A substitutional vanadium impurity at the Ni site in L12 Ni3Si (1 in every 24 substituted) was studied in DFT (r2SCAN), where its substitutional energy equals 0.54 eV.
Within PET-OMat-S (machine-learned potential), a substitutional Ga impurity at the Cd site in BeCd3Se4 (P-43m) (1 in every 12 substituted) is found to have a substitutional energy of 0.63 eV.
A substitutional Pt impurity at the Pd site in WPdNi6 (P4/mmm) (1 in every 4 substituted) was studied in hybrid DFT (HSE06), where its substitutional energy equals -0.31 eV.
A substitutional Ta impurity at the Ni site (14-fold site) in Ti3Ni4 (R-3) (1 in every 16 substituted) was studied in DFT-PBEsol, where its substitutional energy equals 1.24 eV.
A substitutional Sn impurity at the Al site in In7AlAs3Sb5 (P3m1) (1 in every 4 substituted) was studied in MACE-MPA-0 (machine-learned potential), where its substitutional energy equals 0.21 eV.
Ga substituting for Mo in TaMoSi2C4 (P3m1) (1 in 4) was studied in rev-vdW-DF2 (remark: doubtful: it includes the strain energy of another functional's geometry), where its substitutional energy equals 0.60 eV.
A substitutional Co impurity at the Cr site (next to 2 Cr and 6 V) in V3Cr3Mn2 (Pmmm) (1 in every 12 substituted) was studied in DFT-PBEsol, where its substitutional energy equals 0.17 eV.
As substituting for S in LaAuSTe (Pbcm) (1 in 8) was studied in TM (remark: doubtful: it includes the strain energy of another functional's geometry), where its substitutional energy equals 2.17 eV.
A substitutional Mn impurity at the Ni site (4-fold site) in Y2RuNi3Si4 (P-4m2) (1 in every 12 substituted) was studied in DFT-PBEsol, where its substitutional energy equals 0.85 eV.
Within r2SCAN+SOC, a substitutional Mg impurity at the Bi site in AuBiOS (Cmme) (1 in every 8 substituted) (remark: doubtful: it includes the strain energy of another functional's geometry) is found to have a substitutional energy of -2.89 eV.
A substitutional Nb impurity at the Pt site in Sn3PtS7Te (R3m) (1 in every 4 substituted) was studied in DFT-PBEsol, where its substitutional energy equals -1.28 eV.
S substituting for O (site 2 of 5) in monoclinic Lu2O3 (C2/m) (1 in 18) was studied in DFT (r2SCAN), where its substitutional energy equals 4.16 eV.